compound & case & functional & remark & bond dissociation energy D_0 [eV] \\
\hline
gas-phase dissociation AuMe → Au + CH3 & - & ωB97M-V//ωB97X-D3(BJ) & not checked against measurements & 2.51 \\
the gas-phase dissociation InF3(PMe3) → InF2(PMe3) + F & - & B2GP-PLYP-D3(BJ)//ωB97X-D3(BJ) & not checked against measurements & 4.83 \\
Si(GeH$_{3}$)Cl$_{3}$(g) dissociating to SiCl$_{3}$(g) and GeH$_{3}$(g) & - & r²SCAN-D4//ωB97X-D3(BJ) & not checked against measurements & 2.95 \\
gas-phase dissociation GeH2(vinyl) → GeH(vinyl) + H & - & r²SCAN-D4//ωB97X-D3(BJ) & not checked against measurements & 2.48 \\
the gas-phase dissociation Sn(iPr)(NMe2)2 → Sn(NMe2)2 + iPr & - & PBE0-D3(BJ)//ωB97X-D3(BJ) & not checked against measurements & 0.64 \\
gas-phase dissociation InEtCl2 → InEtCl + Cl & - & r²SCAN-D4//ωB97X-D3(BJ) & not checked against measurements & 3.82 \\
gas-phase bond fission of SiFI3 yielding SiFI2 + I & - & r²SCAN-D4//ωB97X-D3(BJ) & not checked against measurements & 2.87 \\
gas-phase dissociation Hf(NHMe)(OMe)3 → Hf(NHMe)(OMe)2 + OCH3 & - & ωB97M-V//ωB97X-D3(BJ) & not checked against measurements & 5.10 \\
the gas-phase dissociation GaHMe2 → GaMe2 + H & - & CCSD(T)//ωB97X-D3(BJ) & not checked against measurements & 3.46 \\
the gas-phase dissociation InMe(nBu) → In(nBu) + CH3 & - & B2GP-PLYP-D3(BJ)//ωB97X-D3(BJ) & not checked against measurements & 1.04 \\
gas-phase dissociation SbH2Et → SbH2 + C2H5 & - & CCSD(T)//ωB97X-D3(BJ) & not checked against measurements & 2.25 \\
gas-phase bond fission of RuHCl2 yielding RuCl2 + H & - & r²SCAN-D4//ωB97X-D3(BJ) & not checked against measurements & 2.45 \\
the gas-phase dissociation dmamp → CH2NMe2 + Me2CO & parent molecule: 1-dimethylamino-2-methyl-2-propoxyl radical & CCSD(T)//ωB97X-D3(BJ) & not checked against measurements & -0.28 \\
unimolecular decomposition of SnCl$_{4}$(g) to SnCl$_{3}$(g) and Cl(g) & - & B2GP-PLYP-D3(BJ)//ωB97X-D3(BJ) & not checked against measurements & 3.49 \\
gas-phase dissociation SiH2(SMe2) → SiH2 + Me2S & - & ωB97M-V//ωB97X-D3(BJ) & not checked against measurements & 1.09 \\
the gas-phase dissociation NbH5 → NbH4 + H & - & CCSD(T)//ωB97X-D3(BJ) & not checked against measurements & 2.39 \\
gas-phase dissociation 1-C4H8 → CH3CH2CHCH + H & parent molecule: 1-butene & PBE0-D3(BJ)//ωB97X-D3(BJ) & not checked against measurements & 4.57 \\
RhH(PF$_{3}$)(g) dissociating to RhH(g) and PF$_{3}$(g) & - & PBE0-D3(BJ)//ωB97X-D3(BJ) & not checked against measurements & 2.03 \\
unimolecular decomposition of AlOBr(g) to AlBr(g) and O(g) & - & ωB97M-V//ωB97X-D3(BJ) & not checked against measurements & 4.20 \\
gas-phase dissociation PhOMe → Ph + OCH3 & parent molecule: anisole & B2GP-PLYP-D3(BJ)//ωB97X-D3(BJ) & not checked against measurements & 4.29 \\
ZrCl$_{3}$(NH$_{2}$)(g) dissociating to ZrCl$_{3}$(g) and NH$_{2}$(g) & - & CCSD(T)//ωB97X-D3(BJ) & not checked against measurements & 4.27 \\
InH(OH)$_{2}$(g) dissociating to InH(OH)(g) and OH(g) & - & ωB97M-V//ωB97X-D3(BJ) & not checked against measurements & 3.75 \\
unimolecular decomposition of NHF(g) to NF(g) and H(g) & - & B2GP-PLYP-D3(BJ)//ωB97X-D3(BJ) & not checked against measurements & 3.07 \\
gas-phase dissociation GaMe(NH3) → Ga(NH3) + CH3 & - & r²SCAN-D4//ωB97X-D3(BJ) & not checked against measurements & 2.43 \\